Calculated properties

* Mg<sub>2</sub>HfO<sub>4</sub> (C2/m, no. 12): hybrid DFT (HSE06) average volume per atom 13 Å^3/atom
* MgNbPd6 (P4/mmm): PET-OMAD-S (machine-learned potential) average volume per atom 15 Å^3/atom
* ZrTe<sub>2</sub>S<sub>6</sub> (C2/m, no. 12): rVV10 average volume per atom 25 Å^3/atom
* Cd3Zn4Se7 (R3m): DFT (LDA) average volume per atom 24 Å^3/atom